{"formula": "am-SiO2 with a surface OH concentration of 4.1 per nm²", "case": "reacted Zr(NEtMe)4 (turned into C12H34N4Zr (with H2 from the slab, on O)), surface coverage 0.69 nm⁻²", "xc": "r²SCAN on r²SCAN+rVV10 geometries", "remark": "one small patch, and a learned potential made the glass; the surface is metastable, as it has a lower form; other products may be lower", "shift of the vacuum level by the adsorbate (relative to the adsorbate-free surface) [eV]": -1.48}